Computed values

crystal  symmetry  system  functional  remark  result  experiment
GeN4SiSn  I212121  -  RPBE  doubtful  hole effective mass (harmonic mean over directions) 1.826 mₑ  -
NaS2Ti  R-3m  -  PBEsol  -  density of states within about 0.2 eV of the Fermi energy 0.597 states/eV per atom; ⟨v_F⟩ 3.203 10⁵ m/s  -
ordered Mg0.5Zn0.5O  Pmn21  -  rigid-ion Morse (force field)  -  mean atomic volume 11.8 A^3/atom  -
Sr2HfTiO6  I4/m  -  r2SCAN  -  formation enthalpy -3.54 eV atom⁻¹  -
trigonal Se  P3221  +2% biaxial strain in the (11-20) plane, other dimensions held  LDA  -  computed band gap 0.25 eV  unstrained Se (gray, helical chains, P3121): band gap = 1.84 eV
orthorhombic NiSi  Pnma  -  PBEsol  -  distance from nickel to the furthest atom in its first coordination sphere 2.654 Å  -
ordered MoS1.75Se0.25  P3m1  at 2 GPa  GLLB-SC  -  computed E_g^dir 1.518 eV  -
CoIrSi2  P21  +2% uniaxial strain along [100], other dimensions held  PBEsol  -  mean nearest-neighbor separation 2.374 Å; shortest Co–X distance (X in the first shell) 2.334 Å; distance from cobalt to the furthest atom in its first coordination sphere 2.914 Å  -
Ca2V12As4P3  P-6  -  PBE  -  lattice constant a 10.26 Å; lattice parameter c 3.406 Å  -
O4VW  Cmmm  -  revPBE  -  formation enthalpy -2.13 eV atom⁻¹  -
AgGaHg2O4  P2/m  -  PBEsol  -  formation enthalpy -0.72 eV atom⁻¹  -
GeC  R3m  -  r2SCAN  -  lattice constant a 3.228 Å; lattice parameter c 39.66 Å; theoretical density 5.891 g/cc; mean nearest-neighbor separation 1.977 Å; shortest interatomic distance involving Ge 1.977 Å  -